First-principles data

According to r²SCAN, tetragonal ZnScMg$_2$ in P4mm has a formation energy per atom of -0.15 eV atom⁻¹. According to MS-PBEl, orthorhombic CoMo$_2$B$_2$ in Immm (remark: doubtful: it includes the strain energy of another functional's geometry) has a formation energy per atom of -0.47 eV atom⁻¹. According to HSE06+D3(BJ), monoclinic Sn$_2$NbS$_6$ in C2/m (remark: doubtful: it includes the strain energy of another functional's geometry) has a formation energy per atom of -0.74 eV atom⁻¹. According to r²SCAN+rVV10, monoclinic Hg$_4$Cd$_2$S$_3$Se$_3$ in Cm (remark: doubtful: it includes the strain energy of another functional's geometry) has a formation energy per atom of -0.39 eV atom⁻¹. At the rMS-RPBEl level, orthorhombic AgAu$_4$Pt in Cmc2$_1$ (remark: doubtful: it includes the strain energy of another functional's geometry) shows a formation energy per atom of 0.01 eV atom⁻¹. According to BLYP, monoclinic NiLa$_2$ in C2/m (remark: doubtful: it includes the strain energy of another functional's geometry) has a formation energy per atom of -0.18 eV atom⁻¹. According to vdW-DF3-opt2, monoclinic TaPdF$_6$ in C2/m (remark: doubtful: it includes the strain energy of another functional's geometry) has a formation energy per atom of -2.53 eV atom⁻¹. At the HSE06 level, monoclinic In$_{10}$Al$_2$Fe$_9$ in C2 (remark: doubtful: it includes the strain energy of another functional's geometry) shows a formation energy per atom of 0.10 eV atom⁻¹.